According to r2SCAN+rVV10+SOC, free-standing monolayer h-BN hosting Sb at one B site beside one missing N atom (remark: the conduction band edge is a weakly bound state; such values missed their lab check) has a (+/0) defect level below the bottom of the conduction band of 4.14 eV and a (0/-) defect level below the bottom of the conduction band of 2.00 eV.